First-principles data

With WC, we obtain for a 2D slab of palladium diselenide (PdSe$_{2}$) an average electron effective mass of 0.66 m_0.
With DFT-PBE, we obtain for Zn$_{2}$CdMgS$_{4}$ (No. 6) (+1.5% (001) biaxial strain) an average electron effective mass of 0.18 m_0.